Calculated properties

Al3Y5C4 in P4/mbm, face: (0 0 1), rich: C; DFT-r2SCAN; E_surf of the energetically preferred (001) termination in the C-rich limit 1.42 J/m^2
Cr2Ti2C3 in R-3m, face: (0 0 1), rich: C; DFT-PBEsol; E_surf of the energetically preferred (001) termination in the C-rich limit 2.58 J/m^2; work function of the most stable (001) termination in the C-rich limit 4.52 eV